a-InGaZnO<sub>4</sub> (low density, 5.53 g/cc), O atom (bonded to 2 Ga and 1 Zn at 1.83 to 1.99 Å), defect-free, melt-quenched sample 6
functional: r2SCAN
remark: such values missed their lab check; a learned potential made the glass
quadrupole coupling C_Q of ¹⁷O: 4.67 MHz
field-gradient asymmetry η: 0.88